| formula | symmetry | functional | computed Eg^dir [eV] | computed band gap in the presence of spin-orbit coupling [eV] |
|---|---|---|---|---|
| monoclinic TlAg2CrF8 | P2/m, monoclinic | DFT-HSE06 | 2.11 | 2.09 |